Computed values

We ran DFT (r2SCAN) on SrCu2GeS4 [I-42m] and found that its m* of holes parallel to the (001) plane is 0.88 mₑ and its hole effective mass along the c axis is 0.90 mₑ.
We ran r²SCAN+rVV10 on C₁₀H₁₃NO₄ [P-1] and found that its m*_h (2° off [1−10]) is 7.3 mₑ and its hole effective mass at 14° from the c axis is 44 mₑ.
When Sr₃SmRhO₆ [R-3c] is calculated with DFT (r2SCAN), the m* of holes parallel to the (001) plane is 4.4 mₑ and the hole effective mass along the c axis is 4.1 mₑ.
When Cs2HgH2Br6 [C2/m] is calculated with r²SCAN+rVV10, the b-axis hole effective mass is 0.64 mₑ, the hole effective mass at 5° from the c axis is 3.2 mₑ and the m_h* (5° from a*) is 32 mₑ.
We ran r²SCAN+rVV10 on C₁₇H₁₀BrNO₄ [P2₁] and found that its b-axis hole effective mass is 18 mₑ and its m*_h (11° off [101]) is 26 mₑ.
When C11H12AgBrN2 [P-1] is calculated with r²SCAN+rVV10, the m_h* along a is 0.60 mₑ and the hole effective mass at 20° from the b axis is 7.8 mₑ.
When MnF₅ [Pbcm] is calculated with r²SCAN+U+rVV10, the hole effective mass along the c axis is 2.4 mₑ, the m_h* along a is 6.5 mₑ and the b-axis hole effective mass is 8.8 mₑ.
When Rb₂KV₂F₇ [I4/mmm] is calculated with r²SCAN+U, the m* of holes parallel to the (001) plane is 48 mₑ.